Simulation summary

LDA predicts that Ta2MoN3 (R32) (remark: doubtful: it includes the strain energy of another functional's geometry) has a mixing enthalpy with respect to P-6m2 MoN and P-6m2 TaN of -6.557 meV atom⁻¹.